Calculated properties

1. zinc-blende GaAs in F-43m, P on Ga's site, charge +1, 1 unpaired electron: HSE06 (remark: from a small supercell, whose images affect the defect strongly) on-site force constant of P (softest direction) 8.4 eV/Å², on-site force constant of P (intermediate direction) 8.4 eV/Å², on-site force constant of P (stiffest direction) 9.9 eV/Å²
2. gas-phase oxidative addition Ru(PhEt) + HI → RuH(PhEt)I, PhEt: ethylbenzene: r2SCAN-D4//ωB97X-D3(BJ) (ωB97X-V for some structures) (remark: the same calculation in ωB97M-V missed its lab check on transition metals' reaction enthalpies) reaction enthalpy at 298 K -292.0 kJ/mol
3. Ta(CH3O)3* → Ta(CH3O)2* + CH3O* on Si-terminated TaSi2(10-12): optB88-vdW//rev-vdW-DF2 (remark: the same calculation in rev-vdW-DF2 missed its lab check; the surface itself rearranges; only an estimate, as no saddle converged) activation barrier from the adsorbed reactant 0.63 eV
4. the aqueous cleavage of the Ge-Si bond of Ge(SiH3)(OH)2-SiH3 (a cluster model of SiGe) by water (helped by F⁻), 3 further explicit waters, etchant at 1 mol/L, associative path: r2SCAN-D4/SMD//B3LYP-D4 (remark: this method missed its lab check; the change with temperature is unreliable; ωB97M-V's barriers for Ge and SiGe are far above those from measured etch rates) log10 of the Eyring rate per bond in s⁻¹ (80 °C, 1 mol/L of etchant) -7.4
5. gas-phase protolysis MoOF4 + HN(CH3)2 → MoO(N(CH3)2)F3 + HF: ωB97M-V//ωB97X-D3(BJ) Eckart tunneling factor at the highest transition state (100 °C) 1, Eckart tunneling factor at the highest transition state (200 °C) 1, Eckart tunneling factor at the highest transition state (300 °C) 1, Eckart tunneling factor at the highest transition state (400 °C) 1
6. short-circuited W(110)/Hf0.5Zr0.5O2(001)/W(110) capacitor with a polar Pca2_1 film, 8 cation planes thick, ordered alloy, bcc W strained to fit the film, abrupt single-domain model, polarization counted from cubic fluorite, with 1/2 O removed for each outermost cation at its top interface, at the top electrode: spin-polarized r2SCAN+rVV10 on geometries relaxed without spin (remark: the same calculation in r2SCAN+rVV10 missed its lab check; includes any change in the interface's bonding) change in the electron barrier on polarization switching (pointing away from the electrode minus toward it) 0.55 eV
7. amorphous InGaZnO4 (cooled at 270 K/ps), O atom (bonded to 2 In, 1 Ga and 1 Zn; 2.72 Å from the defect) at an O vacancy (charge +2; the missing O was bonded to 2 In and 2 Zn; nearest metals In at 2.2 Å, In at 2.4 Å, Zn at 2.7 Å, Zn at 2.9 Å and Zn at 3.1 Å): r²SCAN (remark: such values missed their lab check; a learned potential made the glass) quadrupole coupling C_Q of ¹⁷O -2.81 MHz, field-gradient asymmetry η 0.87
8. amorphous In-Ga-Zn oxide (In:Ga:Zn = 1:3:2), O atom (of a hydroxyl; neighbours Zn at 1.91 Å (which has 5 O), In at 2.10 Å (5 O); H at 0.981 Å; 0.98 Å from the defect) at interstitial H (charge -1; as a hydroxyl; nearest metals Zn at 2.4 Å, In at 2.7 Å, Ga at 2.7 Å, Zn at 2.7 Å and In at 2.8 Å): HSE06 on r2SCAN geometries (remark: such values missed their lab check; a learned potential made the glass; metals trap two of the electrons, and in HSE06 such forms are almost never as stable as charge +1; includes a lasting rearrangement of the glass; the sign means little, as η is near 1) quadrupole coupling C_Q of ¹⁷O 5.89 MHz, field-gradient asymmetry η 0.87
9. CoAl growth by thermal ALD on mixed Al/Co-terminated CoAl(110) with the pulse sequence Co(iPrDAD)2–Al(CH3)2Cl–H2, doses: 10 Pa for 2 s then 100 Pa for 10 s then 100 Pa for 10 s, with 5 s purges, iPr-dad: 1,4-diisopropyl-1,4-diazabutadiene: a mean-field microkinetic model on r2SCAN+rVV10//rev-vdW-DF2 (worse than guessing on published processes) (remark: this model missed its lab check; the model has no sink for the precursor's carbon, so any that stays limits growth; the slab's lower magnetic state isn't used; no growth of CoAl; that may be false, as this functional puts deposition too far uphill) net Al growth per cycle (200 °C) 0.00 atoms/nm², net Co growth per cycle (200 °C) 0.00 atoms/nm²
10. non-crystalline In–Ga–Zn oxide with [In]:[Ga]:[Zn] = 3:2:1, O atom (bonded to 2 Ga and 1 Zn; 3.88 Å from the defect) at an O vacancy holding one H (charge -1; as H on metal; the missing O was bonded to 2 In and 2 Ga; nearest metals In at 2.0 Å, In at 2.3 Å, Ga at 2.3 Å, Ga at 2.3 Å and In at 2.9 Å): r²SCAN (remark: such values missed their lab check; a learned potential made the glass; it may ionize in a larger cell; metals trap two of the electrons, and in HSE06 such forms are almost never as stable as charge +1) quadrupole coupling C_Q of ¹⁷O 3.83 MHz, field-gradient asymmetry η 0.63
11. NbSi2 (niobium disilicide) in P6422, (10-12)-oriented surface, outer planes as cut: Si/NbSi/Nb/NbSi at depths of 0.0/0.4/0.8/1.3 Å: rev-vdW-DF2 (remark: not checked against measurements) surface energy (at mid-range chemical potentials) 2.71 J/m², surface energy (Si-poor limit) 2.65 J/m², surface energy (Si-rich limit) 2.77 J/m²
12. amorphous In-Ga-Zn oxide (In:Ga:Zn = 2:2:1), Ga atom (bonded to 4 O; 3.28 Å from the defect) at interstitial H (charge -1; as H on metal; nearest metals In at 1.7 Å, Ga at 2.5 Å, Ga at 2.6 Å, Ga at 3.3 Å and Ga at 3.3 Å): r²SCAN (remark: not checked against measurements; a learned potential made the glass; the structure isn't a minimum in HSE06; usually not the lowest form at this charge; without the cell's charged background, about 0.2 eV higher per unit of positive charge; with the core hole its sign may differ) initial-state Ga 1s binding-energy shift (relative to its element's mean in the defect-free film) 0.41 eV, initial-state Ga 1s binding-energy shift (relative to the same atom without the defect) -0.05 eV
13. dissociation of an isolated WF2Cl3 molecule into WF2Cl2 and Cl⁻ upon capture of a free electron: CCSD(T)//ωB97X-D3(BJ) (remark: not checked against measurements) thermochemical threshold energy at 0 K -0.20 eV
14. monoclinic zirconium dioxide, S atom occupying an O lattice site neighboring a missing O atom, most stable configuration on the diffusion path: HSE06 (remark: a rival form or path lies close; not checked against measurements) relaxation volume (charge +2, Fermi level at the valence band top) 8.5 Å³, relaxation volume (charge +2, Fermi level at the conduction band bottom) 7.3 Å³
15. AlN (aluminum nitride), Y atom occupying an Al lattice site neighboring a missing Al atom, lowest formation energy configuration for each q: r²SCAN (remark: not checked against measurements) relaxation volume (charge -2, Fermi level at the valence band top) 13.6 Å³, relaxation volume (charge -2, Fermi level at the conduction band bottom) 0.1 Å³, slope of the formation energy with tensile biaxial strain in the (001) plane (charge -2, Fermi level at the valence band top) -601 meV/%, slope of the formation energy with tensile strain under uniaxial stress along [100] (charge -2, Fermi level at the valence band top, minimum over orientations) -219 meV/%, slope of the formation energy with tensile strain under uniaxial stress along [100] (charge -2, Fermi level at the valence band top, maximum over orientations) -212 meV/%
16. surface reaction ZnF(ads) + H(ads) → Zn(ads) + HF(ads) on Mo(110): optB88-vdW//rev-vdW-DF2 (remark: the same calculation in rev-vdW-DF2 missed its lab check; probably too high; only an estimate, as no saddle converged) activation barrier from the separately adsorbed reactants 1.64 eV